First-principles data

| Formula | System | Method | Remark | +1/-1 trap level above the valence band edge of amorphous In2O3 [eV] |
|---|---|---|---|---|
| substitutional aluminum (Al_In) with additional fluorine near the a-HfO2/a-In2O3 heterointerface | depth in a-In2O3 = 3.0 Å, relative to interface 1 | r²SCAN | one site in one model; the glass itself may hold the carrier; includes a wider rearrangement of the stack; involves a charge at which the stack's own anions bond to each other; the same calculation in HSE06 missed its lab check | 0.52 |